1. tin tungsten selenide (SnWSe4) [P-3m1]: rev-vdW-DF2 atomic volume 23 Å³ per atom
2. Hg2SeTe [P3m1]: PBE atomic volume 34 Å³ per atom
3. indium gallium aluminum nitride (InGaAlN3) [Imm2]: PBEsol m_h* (harmonic average over directions) 0.551 m0
4. hexagonal BaVS3 [P63/mmc]: PET-OMat-S (machine-learned potential) heat of formation -1.4 eV/atom